Calculated properties

Tl<sub>2</sub>HgZrCl<sub>6</sub> (R3); r²SCAN+rVV10; formation energy: -1.54 eV per atom